Simulation summary

| Formula | Space group | System | Method | Electron work function [eV] |
|---|---|---|---|---|
| Ti-Ag-Al compound Ti4AgAl5 | #123 | (110) slab, 6.0 Å film | r2SCAN+D3(BJ) | 4.18 |